formula  functional  remark  migration barrier of the pair of substitutional In and a vacancy on Mo sites (along [1-10]) [eV]  migration barrier of the pair of substitutional In and a vacancy on Mo sites (along [11-1]) [eV]
in-plane diffusion of In in the Σ3 (112)/[1-10] symmetric tilt GB of BCC Mo  DFT-PBEsol  the same calculation in r2SCAN missed its lab check  1.64  1.38